First-principles data

Crystal & Space group & System & Method & Remark & Seebeck coefficient at 300 K (doping 1e+18 per cm³) [μV/K] & Seebeck coefficient at 300 K (doping 1e+19 per cm³) [μV/K] & Seebeck coefficient at 300 K (doping 1e+20 per cm³) [μV/K] & Seebeck coefficient at 300 K (doping 1e+21 per cm³) [μV/K] \\
\hline
orthorhombic Mo₃Sc₂Si₄ & Pnma, No. 62 & p-type carriers & r2SCAN+SOC & The undoped crystal's own electrons and holes change the coefficient by 10 μV/K or more up to 10²¹ per cm³ at 300 K, up to 10²¹ at 600 K and up to 10²¹ at 900 K, and the second set's often at heavier doping and lower temperature too. Those values, of which some even have their sign reversed, hang on the overlap, and on giving electrons and holes the same relaxation time. HSE06 gives these bands no gap & 10 & 11 & 23 & 64 \\